| Crystal | System | Theory | Remark | Result |
|---|---|---|---|---|
| a-La10.8Hf9.7Al8.9Zr7.8O59N3.8 | - | r2SCAN+rVV10 | a learned potential made the glass | mass per unit volume 6.346 g/cm3; Young's modulus of elasticity 116.447 GPa; mean coordination of the cations 6.053; avg. bond length 2.196 Å; formation energy -3.492 eV per atom |
| a-Si29Ca6.8Y4.4O36.5N23.3 | - | r2SCAN+rVV10 | a learned potential made the glass | constant-volume specific heat (harmonic approximation, 100 K) 0.222 J g⁻¹ K⁻¹; constant-volume specific heat (harmonic approximation, 150 K) 0.359 J g⁻¹ K⁻¹; constant-volume specific heat (harmonic approximation, 200 K) 0.475 J g⁻¹ K⁻¹; constant-volume specific heat (harmonic approximation, 250 K) 0.571 J g⁻¹ K⁻¹; constant-volume specific heat (harmonic approximation, 300 K) 0.650 J g⁻¹ K⁻¹; constant-volume specific heat (harmonic approximation, 400 K) 0.767 J g⁻¹ K⁻¹ |
| iron-phosphorus-carbon metallic glass (83 at.% Fe, 10 at.% P and 7 at.% C) | - | r2SCAN | a learned potential made the glass; some cells are partly ordered | volumetric mass density 7.26 g/cm3 |
| a-Si2N2O | substitutional Cu on the Si site, mean of the individual site values | HSE06 | this method missed its lab check in oxides; a learned potential made the glass | ε_vert(0→-1) − E_VBM 1.78 eV; vertical (Franck–Condon) 0 → -1 transition level below the CBM 3.00 eV; ε_vert(-1→-2) − E_VBM 2.86 eV; vertical (Franck–Condon) -1 → -2 transition level below the CBM 1.82 eV; ε_vert(-2→-1) − E_VBM 1.25 eV; vertical (Franck–Condon) -2 → -1 transition level below the CBM 3.43 eV |
| amorphous Si43N27H21C9 at 2.401 g/cm³ | - | r2SCAN+rVV10 | a learned potential made the glass | Young's modulus of elasticity 140.432 GPa; avg. bond length 1.885 Å; formation energy -0.412 eV per atom; hydrostatic pressure -1.195 GPa |
| a-Zr30.7Hf2.7O66.7 | - | r2SCAN+rVV10 | a learned potential made the glass | constant-volume specific heat (harmonic approximation, 100 K) 0.167 J g⁻¹ K⁻¹; constant-volume specific heat (harmonic approximation, 150 K) 0.264 J g⁻¹ K⁻¹; constant-volume specific heat (harmonic approximation, 200 K) 0.341 J g⁻¹ K⁻¹; constant-volume specific heat (harmonic approximation, 250 K) 0.396 J g⁻¹ K⁻¹; constant-volume specific heat (harmonic approximation, 300 K) 0.436 J g⁻¹ K⁻¹; constant-volume specific heat (harmonic approximation, 400 K) 0.487 J g⁻¹ K⁻¹ |
| amorphous germanium-arsenic-tellurium-selenium (25 at.% Ge, 14 at.% As, 33 at.% Te and 28 at.% Se) | - | r2SCAN+rVV10 | a learned potential made the glass | constant-volume specific heat (harmonic approximation, 100 K) 0.195 J g⁻¹ K⁻¹; constant-volume specific heat (harmonic approximation, 150 K) 0.228 J g⁻¹ K⁻¹; constant-volume specific heat (harmonic approximation, 200 K) 0.244 J g⁻¹ K⁻¹; constant-volume specific heat (harmonic approximation, 250 K) 0.252 J g⁻¹ K⁻¹; constant-volume specific heat (harmonic approximation, 300 K) 0.257 J g⁻¹ K⁻¹; constant-volume specific heat (harmonic approximation, 400 K) 0.262 J g⁻¹ K⁻¹ |
| amorphous W67Ni33 | - | r2SCAN | a learned potential made the glass; some cells are partly ordered; this method failed its lab check | total thermal conductivity (T = 100 K) 2.20 W/m·K; total thermal conductivity (T = 150 K) 3.13 W/m·K; total thermal conductivity (T = 200 K) 4.04 W/m·K; total thermal conductivity (T = 250 K) 4.94 W/m·K; total thermal conductivity (T = 400 K) 7.65 W/m·K; total thermal conductivity (T = 500 K) 9.48 W/m·K |
| amorphous Zr63Al22Cu15 | - | r2SCAN | a learned potential made the glass; this method failed its lab check | thermal conductivity k at 300 K 4.73 W/m·K; 300 K electronic heat conductivity λe 4.20 W/m·K; phonon contribution to the thermal conductivity at 300 K 0.53 W/m·K |
| amorphous arsenic-tellurium-selenium (17 at.% As, 64 at.% Te and 19 at.% Se) | - | r2SCAN+rVV10 | a learned potential made the glass | constant-volume specific heat (harmonic approximation, 500 K) 0.226 J g⁻¹ K⁻¹; constant-volume specific heat (harmonic approximation, 600 K) 0.226 J g⁻¹ K⁻¹ |
| a-Al24.3Si14.2O54.7N6.8 | - | r2SCAN+rVV10 | a learned potential made the glass; this method failed its lab check; its conductivities tend to be low | harmonic Allen-Feldman heat conductivity at 300 K 1.25 W/m·K; Dth at 300 K 0.561 mm²/s |
| a-Ti29.9La4.1O66 | - | r2SCAN+rVV10 | a learned potential made the glass | constant-volume specific heat (harmonic approximation, 100 K) 0.225 J g⁻¹ K⁻¹; constant-volume specific heat (harmonic approximation, 150 K) 0.359 J g⁻¹ K⁻¹; constant-volume specific heat (harmonic approximation, 200 K) 0.465 J g⁻¹ K⁻¹; constant-volume specific heat (harmonic approximation, 250 K) 0.544 J g⁻¹ K⁻¹; constant-volume specific heat (harmonic approximation, 300 K) 0.603 J g⁻¹ K⁻¹; constant-volume specific heat (harmonic approximation, 400 K) 0.679 J g⁻¹ K⁻¹ |
| nickel-phosphorus metallic glass (81 at.% Ni and 19 at.% P) | - | r2SCAN | a learned potential made the glass; this method failed its lab check | phonon contribution to the thermal conductivity at 300 K 0.94 W/m·K |
| a-Nb10.5Ti10.5Ta9O69.9 | - | r2SCAN+rVV10 | a learned potential made the glass | volumetric mass density 5.28 g/cm3 |
| tungsten-silicon metallic glass (61 at.% W and 39 at.% Si) | - | r2SCAN | a learned potential made the glass | 300 K resistivity by the Kubo-Greenwood (KG) method 187 μΩ·cm |
| amorphous Ge9Ag5Te66S20 | - | r2SCAN+rVV10 | a learned potential made the glass | constant-volume specific heat (harmonic approximation, 500 K) 0.239 J g⁻¹ K⁻¹; constant-volume specific heat (harmonic approximation, 600 K) 0.240 J g⁻¹ K⁻¹ |